Calculated properties

- m-ZrO₂ (111) slab in vacuum (P21/c, 6 cation layers), clean film with 2 Y on the Zr sublattice and 1 O vacancy per cell (A = 49 Å²), Y in the cation layer nearest the vacuum: one-shot HSE06 on r2SCAN+rVV10 orbitals and geometries (remark: not checked against measurements) solution energy (taking up bixbyite Y2O3 and giving off monoclinic ZrO2) -0.190 eV per Y
- unsupported (111) nanosheet comprising 6 cationic layers of orthorhombic Pca21-Hf₀.₅Zr₀.₅O₂, polar axis c, Hf and Zr in alternate planes, with 1 × (OH⁻ added on the positive face and H⁺ added on the negative face), doped with 2 Y for Hf and 1 O vacancy per 45 Å² cell, dopants in the outermost cation layer at the polarization's positive face: r2SCAN+rVV10 (remark: not checked against measurements; includes a lasting rearrangement of the host) solution energy (taking up bixbyite Y2O3 and giving off monoclinic HfO2) -0.873 eV per Y